LDA gives wurtzite GaN co-doped with Ca (25% of cation sites) and Zr (25% of cation sites) (stress-free, one quasi-random Ga24Ca12Zr12N48 cell) (remark: not checked against measurements) a static permittivity perpendicular to c (at fixed strain) of 12.31 and a static permittivity along c (at fixed strain) of 16.30.
LC-ωPBE-D3(BJ)/SMD//B3LYP-D4 predicts that the aqueous cleavage of the Si-N bond of Si(OSiH3)(NH2)2-NHSiH3 (a cluster model of silicon oxynitride) by HF with H3O⁺ (3 further explicit waters, etchant at 1 mol/L, its parts already together, associative path) (remark: this method missed its lab check; in ωB97M-V/SMD it lies below a neighboring minimum, so is no barrier from that side) has a Gibbs energy of the second transition state relative to the separated reactants (2 H transfers, 25 °C) of -55.9 kJ/mol and a Gibbs energy of the fourth transition state relative to the separated reactants (H transfer, 25 °C) of -82.7 kJ/mol.
r2SCAN predicts that Zn-site Nb in ZnInGaO4 (indium gallium zinc oxide) (R3m, #160) (ordered model, charge +3) has a distance from Nb to O (the 3 nearest O) of 1.87 Å, a stretching force constant between Nb and O (the 3 nearest O) of 21.5 eV/Å², a distance from Nb to O (the 4th nearest O) of 1.88 Å, a stretching force constant between Nb and O (the 4th nearest O) of 18.9 eV/Å², a distance from Nb to O (the 5th nearest O) of 2.36 Å and a stretching force constant between Nb and O (the 5th nearest O) of -0.2 eV/Å².
r2SCAN gives a pair made of Mg-site B and the H interstitial in MgO (magnesium oxide) (charge 0, C3v symmetry) a bond length B-H (at the defect) of 1.137 Å and a net spin moment of 0 μB.
scalar-relativistic MP2 predicts that a single gas-phase pair of neutral O and Ir atoms (lowest electronic state found, classical scattering by the repulsive part of the potential, by centre-of-mass energy) (remark: not checked against measurements) has a momentum-transfer cross section (at 100 eV) of 2.75 Å², a momentum-transfer cross section (at 300 eV) of 1.75 Å², a momentum-transfer cross section (at 1000 eV) of 0.943 Å² and a momentum-transfer cross section (at 3000 eV) of 0.460 Å².
LAK on r²SCAN geometries gives an O atom (bonded to 2 Ga and 2 Zn; 3.51 Å from the defect) at an O vacancy holding one H (charge -1; as H on metal; the missing O was bonded to 2 Ga and 2 Zn; nearest metals Ga at 1.1 Å, Ga at 1.7 Å, Zn at 2.5 Å, Ga at 3.2 Å and Zn at 3.4 Å) in amorphous gallium zinc oxide with an atomic Ga:Zn ratio of 2:1 (remark: such values missed their lab check; a learned potential made the glass; metals trap two of the electrons, and in HSE06 such forms are almost never as stable as charge +1; includes a lasting rearrangement of the glass; the sign means little, as η is near 1) a quadrupole coupling C_Q of ¹⁷O of -2.23 MHz.
r²SCAN+rVV10//rev-vdW-DF2 gives the loss of one H atom from adsorbed CH3NH2 to the Al/Sc-terminated Al3Sc(111) surface, leaving CH2NH2* and H* (remark: not checked against measurements) a reaction energy (each species adsorbed separately) of 0.09 eV.
r²SCAN-D4//ωB97X-D3(BJ) gives the gas-phase DEA reaction CBrI2 + e⁻ → CI2 + Br⁻ (remark: not checked against measurements) a thermochemical threshold energy at 0 K of -0.76 eV.